First-principles data

Formula & Symmetry & Method & Density of electronic states g(E) within roughly 0.4 eV on either side of the Fermi level [states/eV per atom] \\
\hline
TaAs & Pnma & vdW-DF2 & 0.394 \\